DFT results

ordered MgIn4.5Ga0.5 [P4/mmm, tetragonal] / OFR2 / near-Fermi-level density of states (DOS, window half-width ≈ 0.4 eV) 0.464 states/eV per atom
Ni3Ta2 [P4/nmm, tetragonal], Nb_Ta defect (10-fold site), 1-in-16 replacement / HSE06 / energy of substitution 0.30 eV
Hf3PTe3 [P2_1/m, monoclinic], I_Te defect (4-fold site), 1-in-12 replacement / PET-OMat-S (machine-learned potential) / energy of substitution 0.30 eV
Cu6Ag6RuCo3 [Pm, monoclinic] / HSE12 / near-Fermi-level density of states (DOS, window half-width ≈ 0.4 eV) 0.249 states/eV per atom / spin polarization near the Fermi level -8.50 % / maximum atom-resolved spin moment 2.306 μB